Simulation summary

* SrTeO3 (P21/c): r²SCAN with the gap of HSE06, with independent particles k (film, λ = 532 nm) 0.00, film n at 532 nm 1.91
* Sc2Ti2O7 (C2/m): r²SCAN+U+rVV10 E_form -3.56 eV per atom
* NbSeS (P-3m1): r²SCAN+rVV10 calculated density 5.38 g/cm3, E_hull (compound itself excluded from the hull) 11 meV per atom, cohesive energy 5.30 eV per atom, electronic density of states at the Fermi level N(EF) 0.39 per eV per atom
* CaHo6Se8 (Fm-3m), (100) slab: r2SCAN surface energy γ 0.56 J/m²
* MgFeO(BO3) warwickite, (210) slab: r²SCAN+U surface energy γ 0.87 J/m²
* Zn3MnS4 (I-42m): HSE06, on the structure from r²SCAN, of the electrons alone, at long wavelengths optical birefringence 0.000, optical index n 2.259
* CaNb6Sn6 (P6/mmm): r²SCAN+rVV10 atomic volume 21.5 Å³ per atom
* Y4SbSe3 (I4/mmm), wavelength: 633, thickness: 10: PBEsol 633 nm reflectivity contrast between light polarizations 3 points, average C_abs/V of a small sphere in water (λ = 400–700 nm) 15.7 μm² per μm³, average C_abs/V of a small sphere in water (λ = 700–1350 nm) 22.7 μm² per μm³, ⟨ε2^inter⟩ (λ = 800–2500 nm) 3.9
* Fe3Al2B2 (Cmmm), (101) slab: r2SCAN work function 4.75 eV
* V7Co (Im-3m): r2SCAN incompressibility 181 GPa
* CaFe2O4-type SrIn2O4: r²SCAN with the gap of HSE06, with independent particles largest principal refractive index in the long-wavelength limit 1.99, effective single-oscillator energy 9.0 eV
* Ba2La2O5 (Pnma): HSE06 computed smallest valence-to-conduction band separation at the same k-point 3.94 eV, calculated density 5.64 g/cm3, E_hull (compound itself excluded from the hull) 56 meV per atom